DFT results

AlCuSeS in I2₁2₁2₁, elements: S and Se by r²SCAN => energy of the cheapest swap of S and Se -0.03 eV